DFT results

According to PBEsol ΔSCF on r²SCAN+rVV10 geometries, a Ti atom (in I3Ti; bonded to 3 I, and to 4 Rh of the surface) of reacted TiI4 (split into I3Ti (on Rh) and I (on Rh)) on pristine rhodium (111) substrate (surface coverage 1.01 nm⁻²) (remark: its lab check passed, but had no case like this; its calibration, in a metal, may not carry over; other products may be lower; less sure for a transition metal in a compound) has a core-level Ti 2p3/2 binding energy (from the Fermi level, calibrated to one measured line) of 454.36 eV.
At the hybrid DFT (HSE06) level, a Ta–Ca defect pair (TaZr–CaZr) in monoclinic ZrO2 (No. 14) (charge -2, spin 1/2, about C1 symmetry, nucleus: O with 1 Zr at 1.98 Å, 1 Ta at 2.00 Å and 1 Ca at 2.35 Å, 2.0 Å from the atom with the most spin) shows a principal ¹⁷O hyperfine value (smallest in size) of 1.76 MHz, a principal ¹⁷O hyperfine value (middle in size) of 7.98 MHz, a principal ¹⁷O hyperfine value (largest in size) of 9.31 MHz and a core-polarization part of the isotropic ¹⁷O hyperfine coupling of -0.53 MHz.